α-cristobalite SiO2(101) surface with a coverage of 4.9 F/nm², etch step (*O)2SiF2 + H2O(g) → (*O)SiF2(OH) + *OH (H2O breaking the Si-O back bond; once the site has reacted with 1 HF), 1.63 nm² supercell
functional: r2SCAN+rVV10
Si-O distance at the transition state (a bond that the reaction forms): 1.75 Å
O-H distance at the transition state (a bond that the reaction forms): 1.21 Å
O-H distance at the transition state (a bond that the reaction breaks): 1.21 Å
Si-O distance at the transition state (a bond that the reaction breaks): 1.90 Å
lower bound on the transition state's imaginary frequency: 985 cm-1

cubic AlSb, Ti substituting for Al (Ti_Al), chemical potentials referenced to the elemental phases
functional: DFT-HSE06
remark: a hybrid suits this metal reservoir poorly; not checked against measurements
formation energy with Fermi level in mid gap: 0.82 eV
most stable charge with Fermi level in mid gap: 0.00 e
formation energy with Fermi level at valence band top (charge +1): 0.75 eV
formation energy with Fermi level at valence band top (charge 0): 0.82 eV
formation energy with Fermi level at valence band top (charge -1): 1.76 eV

[Cu(C5H7O2)(OH)(H2O)2] in aqueous solution, square pyramidal, doublet, ligand bound by 2 carbonyl O; ligand, in any protonation state: acetylacetonate
functional: B3LYP-D4/C-PCM with no outer waters
highest harmonic wavenumber: 3844 cm-1

the reaction Ti(NH)Br2* + H* → Ti(NH)Br* + HBr* on N/Ti-terminated TiN(100)
functional: optB88-vdW//rev-vdW-DF2
remark: the same calculation in rev-vdW-DF2 missed its lab check; freeing the products takes more than this barrier; only an estimate, as no saddle converged; a reactant or product has no intact minimum
activation barrier from the separately adsorbed reactants: 2.42 eV

gaseous W(CO)5⁺, doublet, cation of: pentacarbonyltungsten
functional: ωB97X-D3(BJ)
Hirshfeld charge on the W atom: 0.36 e
least positive Hirshfeld charge on one carbonyl ligand: 0.11 e
most positive Hirshfeld charge on one carbonyl ligand: 0.13 e
Hirshfeld spin population on the W atom: 0.68
lowest Hirshfeld spin population on one carbonyl ligand: 0.04
highest Hirshfeld spin population on one carbonyl ligand: 0.14

surface reaction CH3CHCH2_ads → CH2CHCH2_ads + H_ads on Rh(111) with 4.0 × 10¹⁴ cm⁻² of preadsorbed CH3C, 1.01 nm² surface supercell
functional: rev-vdW-DF2
C-H distance in the transition state (breaking bond): 1.34 Å
magnitude of the transition state's imaginary frequency (rigid slab): 477 cm-1
net Bader charge on the adsorbate in the transition state: -0.09 e
zero-point correction to the forward barrier: -0.15 eV

HfZrO4 (Pc), Ag on Hf's site, polar orthorhombic phase, Hf and Zr in alternate (001) planes, charge -3
functional: DFT-r2SCAN
remark: such values missed their lab check
initial-state O 1s binding-energy shift from the perfect crystal (one atom 2.2 Å from the defect's centre): -0.78 eV
initial-state O 1s binding-energy shift from the perfect crystal (one atom 2.3 Å from the defect's centre, the lower in value of 2 sorts there): -0.85 eV
initial-state O 1s binding-energy shift from the perfect crystal (one atom 2.3 Å from the defect's centre, the higher in value of 2 sorts there): -0.74 eV
initial-state O 1s binding-energy shift from the perfect crystal (one atom 2.5 Å from the defect's centre, the 3rd highest in value of 3 sorts there): -0.95 eV
initial-state O 1s binding-energy shift from the perfect crystal (one atom 2.5 Å from the defect's centre, the 2nd highest in value of 3 sorts there): -0.85 eV
initial-state O 1s binding-energy shift from the perfect crystal (one atom 2.5 Å from the defect's centre, the highest in value of 3 sorts there): -0.74 eV

Sr-doped polar orthorhombic HfO2 (Pca2₁) with Sr on 3.12% of cation sites and charge-compensating vacancies on 1.56% of O sites, (111) film, biaxial strain ε = +1%, one Hf31SrO63 quasirandom cell, lowest-lying unconstrained +P to −P path found, 32 f.u.
functional: DFT-PBEsol
remark: not checked against measurements
switching barrier: 47.3 meV per formula unit